Computed values

* ScHfN2 (scandium hafnium nitride) in #123, (110) surface, 4.5 Å film: DFT-r2SCAN work function Φ 2.27 eV
* AgIn3 in P-6m2, (11-20) surface, 6.5 Å film: DFT-r2SCAN (remark: doubtful: the cells may differ in a second way, such as a distortion that only some of them made, so their differences needn't come from the stated change) work function Φ 4.08 eV
* Mo-Co compound MoCo2 in #63, (001) surface, 4.1 Å film: DFT-PBEsol work function Φ 4.92 eV
* Zr2Ru3PdSi3 (zirconium ruthenium palladium silicide) in #38, (010) surface, 21.7 Å film: optPBE-vdW work function Φ 3.94 eV
* V4Cr5 in I4/mmm, (110) surface, 12.2 Å film: HSEsol work function Φ 5.02 eV
* Ag5SnSe6 (silver tin selenide) in #12, (010) surface, 5.8 Å film: DFT (LDA) work function Φ 5.07 eV
* La2AgSi (lanthanum silver silicide), film with its surfaces parallel to the (010) planes, about 9 Å thick (on the ordered crystal's own axes): AM05 work function Φ 2.38 eV
* NiAuSnSb in P3m1, (11-20) surface, 6.2 Å film: DFT-HSE06 work function Φ 4.64 eV
* ScNbGe (scandium niobium germanide) in #129, (001) surface, 7.4 Å film: SCAN+rVV10 work function Φ 2.59 eV
* BaTiH4 (barium titanium hydride) in #166, (11-20) surface, 6.9 Å film: DFT-r2SCAN work function Φ 1.46 eV
* CaNiCN, film with its surfaces parallel to the (100) planes, about 9 Å thick (on the ordered crystal's own axes), with Sr for the outermost Ca: DFT-HSE06 work function Φ 2.44 eV
* BaCu2Si in Pmmn, (010) surface, 13.1 Å film: DFT-HSE06 work function Φ 2.84 eV